At the r2SCAN meta-GGA level, RbHf8N9 (space group P-3m1) shows a density of 12.08 g/cm³, an energy above competing phases of 34 meV/atom, a cohesive energy of 7.03 eV/atom and a states at Fermi level of 0.21 per eV per atom.